## Ga5N3As2 (space group C2)
MS-PBEl results
formation enthalpy: -0.16 eV/atom

## ZrSeTe (space group C2/m, #12), two-dimensional structure, layer count 2
rev-vdW-DF2 results
cleavage energy: 0.35 J/m²